| formula | symmetry | system | method | remark | binding energy of an extra gallium atom to the host lattice [eV] |
|---|---|---|---|---|---|
| Gd<sub>3</sub>Y<sub>13</sub>O<sub>24</sub> | No. 1 | gallium interstitial defect | DFT (r2SCAN) | with the framework broken | -4.46 |